Simulation summary

formula & system & method & remark & specific resistance for spin-up electrons [fΩ m²] & RA of the spin-down channel alone [fΩ m²] \\
\hline
Ni-doped Σ5 (210)[001] symmetric tilt grain boundary in fcc Rh & solute in place of Rh, solute density per area 3.1 nm⁻² & r²SCAN + Landauer transport & this method missed its lab check on pure metals' clean boundaries; what a magnetic solute adds depends strongly on the functional; the functionals differ on the solute's moment; may not be converged & 0.865 & 0.805 \\
the Σ9 (114)[1-10] symmetric tilt grain boundary in bcc V & - & LDA + Landauer transport & the same calculation in r2SCAN missed its lab check; its magnetic state is unsure; may not be converged & 1.18 & 1.18 \\